DFT results

According to DFT-PBEsol, the band of the antisymmetric Hf-O stretch of O bonded to three Hf (mixed with the antisymmetric Hf-O stretch of O bonded to two Hf; one mode per cell) at the reacting site after the step O-H* + O-HfCl3* → (O)2HfCl2* + HCl (earlier: HfCl4 binds at O-H and loses Cl as HCl) on hydroxyl-terminated monoclinic HfO2(-111) with 2.3 terminal and 2.3 bridged OH per nm² (1.3 nm² cell) (remark: such values missed their lab check in r2SCAN+rVV10; the product may have lower forms; less sure, as it couples to atoms that were held) has a harmonic normal-mode frequency of 703 cm-1. At the r²SCAN+rVV10 level, the band of the Si-H stretch of SiH bonded to three Si (2 modes per cell) at the reacting site before the step Si2H6(g) → SiH3* + SiH3* (at two bonded surface atoms (bare Ge and bare Ge)) on otherwise H-covered Si(110) (1.3 nm² cell) shows an intensity-weighted mean harmonic frequency of 2141 cm-1, an anharmonicity-corrected wavenumber (Morse model) of 2061 cm-1 and an ω_harm (D in place of H) of 1539 cm-1. At the RPBE at r²SCAN's lattice level, a C-on-Si substitution in quartz (silicon dioxide) (P3_221) (charge +1, C1 symmetry, local vibrational mode: the highest of 2) (remark: its lab check passed, but had no case like this) shows a mode frequency (harmonic) of 1475 cm-1. According to RPBE at r²SCAN's lattice, a native O interstitial complexed with a Hf-on-In substitution in bixbyite indium(III) oxide (charge +1, C1 symmetry, local vibrational mode: the 2nd highest of 2, an asymmetric Hf-O-In stretch) (remark: its lab check passed, but had no case like this; may lie within the host's longitudinal optical band) has a mode frequency (harmonic) of 653 cm-1. At the r²SCAN+rVV10 level, the band of the rock of NH2 bonded to Si (the higher in wavenumber of 2 such; 5 modes per cell) at the reacting site after the step N-MoF5* + N2H4 → N-MoF4(NHNH2)* + HF (earlier: MoF6 binds at N-H and loses F as HF; one surface proton had also moved) on β-Si3N4(0001) with 6.0 NH2 and 6.0 NH per nm² (1.5 nm² cell) (remark: such values missed their lab check in r2SCAN+rVV10; the product may have lower forms; less sure, as it couples to atoms that were held) shows an intensity-weighted mean harmonic frequency of 866 cm-1 and an ω_harm (D in place of H) of 667 cm-1. According to PBEsol at r²SCAN's lattice, interstitial H complexed with a F-on-O substitution in monoclinic gallium(III) oxide (charge 0, at a 3-fold site of O, C1 symmetry, local vibrational mode: the 3rd highest of 3, a bend or wag of H across its bonds to Ga and Ga) has a mode frequency (harmonic) of 968 cm-1. According to r²SCAN+rVV10, the band of the Si-Ge stretch of GeH3 bonded to Si (mixed with the motion of the slab's own bonds; one mode per cell) at the reacting site after the step GeH4(g) → GeH3* + H* (at the two atoms of one dimer (bare Si and bare Si)) on clean Si0.5Ge0.5(001)-2×1 (2.5 nm² cell) (remark: the product may have lower forms) has a harmonic normal-mode frequency of 418 cm-1. According to PBEsol at r²SCAN's lattice, interstitial H in 3C-silicon carbide (3C polytype, charge -1, Td symmetry, local vibrational mode: the only one, 3-fold degenerate) has a mode frequency (harmonic) of 1399 cm-1. According to HSE06 at r²SCAN's lattice, interstitial H complexed with a Nb-on-Zr substitution in monoclinic zirconium dioxide (P2_1/c) (charge -1, C1 symmetry, local vibrational mode: the highest of 3, mainly a stretch of Nb-H) has a mode frequency (harmonic) of 1747 cm-1. At the PBEsol at r²SCAN's lattice level, interstitial H next to interstitial H in theta-Al2O3 (C2/m) (charge 0, Cs symmetry, local vibrational mode: the highest of 5, mainly a stretch of H-H) shows a mode frequency (harmonic) of 4113 cm-1. At the ωB97X-D3(BJ) level, gaseous GeOCl2 (name: dichlorooxogermanium) shows a harmonic wavenumber of normal mode 1 of 6 in order of increasing frequency of 161 cm-1, a harmonic wavenumber of normal mode 2 of 6 in order of increasing frequency of 192 cm-1, a harmonic wavenumber of normal mode 3 of 6 in order of increasing frequency of 214 cm-1, a harmonic wavenumber of normal mode 4 of 6 in order of increasing frequency of 448 cm-1, a harmonic wavenumber of normal mode 5 of 6 in order of increasing frequency of 474 cm-1 and a harmonic wavenumber of normal mode 6 of 6 in order of increasing frequency of 1023 cm-1. According to PBEsol at r²SCAN's lattice, interstitial H complexed with interstitial H in rock-salt magnesia (charge 0, C3v symmetry, local vibrational mode: the 2nd highest of 4, a hindered rotation of H2, far from harmonic, 2-fold degenerate) (remark: the structure may be metastable in r2SCAN; the structure changed as it relaxed) has a harmonic vibrational frequency (78-site supercell, single k-point) of 1605 cm-1. At the r²SCAN+rVV10 level, the band of the rock of CH2 bonded to C and N (mixed with the rock of CH3 bonded to C; rock of CH3 bonded to N; the higher in wavenumber of 2 such; one mode per cell) at the reacting site after the step N-H* + Hf(NEtMe)4 → N-Hf(NEtMe)3* + HNEtMe on NH2/H-terminated AlN(10-10) (one NH2 on each surface Al, one H on each surface N) (0.9 nm² cell) (remark: noisy force constants; the product may have lower forms) shows a harmonic normal-mode frequency of 1159 cm-1. According to r²SCAN+rVV10, the band of the Ge-P stretch of PH2 bonded to Ge (mixed with the motion of the slab's own bonds; one mode per cell) at the reacting site after the step PH3(g) → PH2* + H* (at two bonded surface atoms (bare Ge and bare Ge)) on Ge(110) surface with all other sites capped by H (1.4 nm² cell) (remark: the product may have lower forms) has a harmonic normal-mode frequency of 338 cm-1 and an ω_harm (D in place of H) of 330 cm-1. At the DFT-HSE06 level, interstitial H in 2H-molybdenum disulphide (2H polytype, at the measured lattice, charge -1, Cs symmetry, local vibrational mode: the 2nd highest of 3, a bend or wag of H across its bond to S) shows a mode frequency (harmonic) of 826 cm-1. According to r²SCAN+rVV10, the band of the antisymmetric Ru-S stretch of S bonded to C and three Ru (one mode per cell) at the reacting site after the step EtSH → SEt* + H* (EtSH dissociates at a bond to H) on Ru(0001) with no preadsorbed species (1.0 nm² cell) (remark: such values missed their lab check in r2SCAN+rVV10; the product may have lower forms) has a harmonic normal-mode frequency of 308 cm-1 and an ω_harm (D in place of H) of 303 cm-1. At the ωB97X-D3(BJ) level, gaseous ReO(OH)⁻ (doublet, anion of: hydroxooxorhenium) shows a harmonic wavenumber of normal mode 1 of 6 in order of increasing frequency of 125 cm-1, a harmonic wavenumber of normal mode 2 of 6 in order of increasing frequency of 262 cm-1, a harmonic wavenumber of normal mode 3 of 6 in order of increasing frequency of 364 cm-1, a harmonic wavenumber of normal mode 4 of 6 in order of increasing frequency of 637 cm-1, a harmonic wavenumber of normal mode 5 of 6 in order of increasing frequency of 1017 cm-1 and a harmonic wavenumber of normal mode 6 of 6 in order of increasing frequency of 3983 cm-1. At the DFT-PBEsol level, the band of the bend of NH bonded to C and two Cu (mixed with the skeletal bend at CH bonded to two C; skeletal bend at C bonded to two C and N; the 4th highest in wavenumber of 4 such; one mode per cell) at the reacting site after the step aniline → NHPh* + H* (aniline dissociates at a bond to H) on Cu(111) with no preadsorbed species (0.9 nm² cell) (remark: such values missed their lab check in r2SCAN+rVV10; the product may have lower forms) shows a harmonic normal-mode frequency of 473 cm-1. According to ωB97X-D3(BJ), gaseous SiCl(SH)⁻ (doublet, anion of: chloro(sulfanyl)silicon) has a harmonic wavenumber of normal mode 1 of 6 in order of increasing frequency of 135 cm-1, a harmonic wavenumber of normal mode 2 of 6 in order of increasing frequency of 205 cm-1, a harmonic wavenumber of normal mode 3 of 6 in order of increasing frequency of 371 cm-1, a harmonic wavenumber of normal mode 4 of 6 in order of increasing frequency of 408 cm-1, a harmonic wavenumber of normal mode 5 of 6 in order of increasing frequency of 627 cm-1 and a harmonic wavenumber of normal mode 6 of 6 in order of increasing frequency of 2698 cm-1. At the ωB97X-D3(BJ) level, gaseous SO3⁻ (doublet, anion of: sulfur trioxide) shows a harmonic wavenumber of normal mode 1 of 6 in order of increasing frequency of 483 cm-1, a harmonic wavenumber of normal mode 2 of 6 in order of increasing frequency of 484 cm-1, a harmonic wavenumber of normal mode 3 of 6 in order of increasing frequency of 594 cm-1, a harmonic wavenumber of normal mode 4 of 6 in order of increasing frequency of 1014 cm-1, a harmonic wavenumber of normal mode 5 of 6 in order of increasing frequency of 1188 cm-1 and a harmonic wavenumber of normal mode 6 of 6 in order of increasing frequency of 1188 cm-1. According to DFT-r2SCAN, a Zn-on-Ga substitution complexed with a B-on-Ga substitution in alpha-gallium(III) nitride (charge -1, C1 symmetry, local vibrational mode: the 8th highest of 8, in a phonon gap) (remark: its lab check passed, but had no case like this) has a mode frequency (harmonic) of 431 cm-1, a harmonic wavenumber ν̃ after ¹¹B → ¹⁰B isotope substitution of the defect boron atom of 435 cm-1 and a ν̃_harm (¹⁴N → ¹⁵N at an N 1.60 Å from the defect B) of 425 cm-1. According to r²SCAN+rVV10, the band of the antisymmetric Si-H stretch of SiH3 bonded to Si (one mode per cell) at the reacting site after the step Si2H6(g) → Si2H5* + H* (at the two atoms of one dimer (bare Si and bare Si)) on clean Si0.25Ge0.75(001)-2×1 (2.5 nm² cell) (remark: the product may have lower forms) has a harmonic normal-mode frequency of 2220 cm-1, an anharmonicity-corrected wavenumber (Morse model) of 2142 cm-1 and an ω_harm (D in place of H) of 1604 cm-1.